Computed values

r²SCAN+rVV10 run on Si0.5Ge0.5(100)-(2×1):H (one H bonded to each dimer atom), band of the symmetric C-H stretch of CH3 bonded to Si (3 modes per cell) at the reacting site after the step Si-H* + SiMe3(NMe2) → Si-SiMe3* + HNMe2, 1.2 nm² per periodic cell (remark: one random arrangement of the alloy; the product may have lower forms) finished: average length of the stretching bonds = 1.095 angstrom, axial component of the bond's Cartesian interatomic force constant = 29.9 eV/Å²
transition-state theory on r²SCAN+rVV10 run on amorphous HfO2 with 6.7 OH/nm², SnCl4 adsorbed, at a gas pressure of 10 Pa, in a 1.19 nm² simulation cell (remark: not checked against measurements; one patch of a glass that a learned potential made) finished: log10 of the equilibrium site occupancy (fraction of sites) by the intact molecule at 250 °C, neglecting reactions = 0.0
a mean-field microkinetic model on r²SCAN+rVV10//rev-vdW-DF2 (worse than guessing on published processes) run on IrF6/Al(CH3)3/H2 thermal ALD of IrAl (dosed in that order) on Al/Ir-terminated IrAl(110), doses: 10 Pa for 2 s then 100 Pa for 10 s then 100 Pa for 10 s, with 5 s purges (remark: this model missed its lab check; some by-products' volatility is assumed; saturation is unsure, as dense layers rebuild the surface; no growth of IrAl, with solid AlF3 favoured; that may be false, as this functional puts deposition too far uphill; not yet steady) finished: net areal density of Al atoms added per cycle at 100 °C = -0.0084 atoms/nm², net areal density of Ir atoms added per cycle at 100 °C = 0.0095 atoms/nm²
r²SCAN+rVV10 run on unpassivated clean AlN(10-10) surface, reaction Ga(C2H5)3(g) → Ga(C2H5)2* + C2H5* (dissociative adsorption; Ga(C2H5)2 goes to the N atom and C2H5 to the Al atom) at two bonded surface atoms (bare Al and bare N), in-plane supercell area 1.23 nm² (remark: this method missed its lab check on barriers; no saddle was found; the barrier from the intact adsorbed state is unknown) finished: forward barrier from the beginning of the reaction path = 0.00 eV